[r2SCAN+SOC] Pd3Au2Al (space group Cmmm): density of states within about 0.4 eV of the Fermi energy = 0.287 states/eV per atom
[LAK] NbWGeSi3 (space group P4mm), neutral W vacancy (VW), supercell of 24 atoms: density of states within about 0.4 eV of the Fermi energy = 0.283 states/eV per atom
[DFT-LDA] Ba3MgO (space group Pm-3m), Sn-on-Mg substitution (SnMg), 1 of 8 replaced (remark: doubtful: it includes the strain energy of another functional's geometry): substitution energy E_sub = -2.2 eV
[DFT (PBEsol)] HfZrPd2Cu2Al2 (space group P-4m2), Si substituting for Al (site 1 of 2), 1 in 8: substitution energy E_sub = 0.3 eV
[r2SCAN+rVV10] (010)-oriented Mg2Cd3Se2Te3 surface (space group Imm2), d_slab = 6.7 Å: computed lowest direct band-gap energy E_dir = 1.876 eV
[HSE06 hybrid DFT] (001)-oriented TaW3Mo8 surface (space group Immm), d_slab = 9.4 Å: computed bandgap = 0.0 eV
[DFT (PBEsol)] MnBSi (space group P21/m), (010) surface, 7.1 Å film: computed bandgap = 0.0 eV
[optB88-vdW] Sr2CN2F2 (space group P-3m1), (11-20) surface, 8.0 Å film: ionization energy = 4.3 eV
[vdW-DF2] rock-salt SnSe (space group Fm-3m), Ir substituting for Sn, 1 in 16: computed occupied-unoccupied gap = 0.000 eV
[PET-OMat-S (machine-learned potential)] Sc3Rh4Cu (space group R-3m): formation energy from the elements = -0.8 eV/atom
[DFT (PBEsol)] RuIr3Co (space group C2/m), (001) surface, 10.1 Å film: density of states within about 0.2 eV of the Fermi energy = 1.213 states/eV per atom, spin polarization around the Fermi energy = -0.54 %, maximum site-projected spin moment = 1.340 Bohr magnetons
[HISS+SOC] Mo2STe3 (space group C2/m), ultrathin sheet, 2-layer stack: ionization energy = 4.8 eV
[HSE06 hybrid DFT] SnGeSi3 (space group R-3m), Bi-on-Sn substitution (BiSn), 1 of 6 replaced: substitution energy E_sub = 1.3 eV
[HSE06 hybrid DFT] (010)-oriented MgHgS2 surface (space group Cm), d_slab = 4.1 Å: surface energy per unit area = 0.3 J m⁻²
[HSE06 hybrid DFT] (110)-oriented HgZnO2 surface (space group I-42d), d_slab = 5.3 Å: conduction band minimum below the vacuum level = 4.1 eV
[r2SCAN meta-GGA] Mo3VSe8 (space group P-6m2), Ga-on-Mo substitution (Ga_{Mo}) (site 2 of 2), 1 of 9 replaced (remark: doubtful: it includes the strain energy of another functional's geometry): substitution energy E_sub = 3.9 eV